At the r2SCAN level, Li on Al's site next to a vacancy of N in wurtzite AlN [P63mc] (charge +1) (remark: such values missed their lab check, which had only other elements) shows an initial-state Al 2p core-level binding-energy shift relative to the perfect crystal (single atom 2.9 Å from the defect center, lower value of the 2 inequivalent sites at that distance) of 0.19 eV, an aluminum 2p initial-state chemical shift in binding energy, referenced to the perfect lattice and averaged over the 2 atoms in the higher-valued of 2 distinct sets lying 2.9 Å from the centre of the defect of 1.39 eV, an Al 2p XPS binding energy shift from the pristine host (initial-state approximation, one atom 3.1 Å away from the defect center) of 1.04 eV, a mean initial-state Al 2p binding energy shift of 2 atoms at 3.2 Å from the defect centre, relative to the pristine crystal of -0.08 eV, a mean initial-state Al 2p binding energy shift of 2 atoms at 3.5 Å from the defect centre, relative to the pristine crystal of -0.10 eV and a mean initial-state Al 2p binding energy shift of 2 atoms at 3.8 Å from the defect centre, relative to the pristine crystal of -0.16 eV.